Computed values

When the point defect V_Cu⁰ in TiNi₅Cu₂ (I4/mmm) (32-atom cell) is calculated with HISS, the density of states within about 0.4 eV of the Fermi level is 0.343 states/eV per atom.